formula  symmetry  case  theory  remark  result
ordered Si₀.₅Ge₀.₅  Cm  -  r2SCAN  -  softest optical mode frequency at q = 0 (negative if unstable) 98.49 cm-1; κl,avg (300 K) 47.10 W/(m K); κl,avg (300 K, no isotope scattering) 54.02 W/(m K)
Pt-In compound Pt₅In  P6̄2m  ε_biax = -1.6% in the (0001) plane  HSE06  without LO-TO splitting  top zone-centre optical mode 187 cm-1
Li2CN2  R-3m  -  rVV10  doubtful: it includes the strain energy of another functional's geometry  formation energy per atom -0.79 eV per atom
Rb-Ca-Mg-Bi compound Rb₂CaMgBi₂  P4̄m2  -  PBEsol  -  ΘD (elastic) 148.2 K
Sc-Co-Sn compound Sc₃Co₂Sn  P4/mmm  -  LDA  -  magnetic moment per atom 0.00 μB/atom
NaBrF2  P63/mmc  -1.5% uniaxial strain along [0001], other dimensions held  PBEsol  -  softest optical mode frequency at q = 0 (negative if unstable) -38.41 cm-1; average ε∞ 2.459; directionally averaged long-wavelength refractive index 1.568; birefringence (ne − no) 0.257
potassium tin hafnium selenide K₂SnHfSe₄  P2/m  -  HISS+SOC  -  computed direct band gap 0.887 eV; directional harmonic mean hole mass ⟨1/mh*⟩⁻¹ 0.297 m_e
C2 Si1 Ta2 Zr1  I4mm  -  PET-MAD-S 1.6 (machine-learned potential)  without LO-TO splitting  top zone-centre optical mode 664 cm-1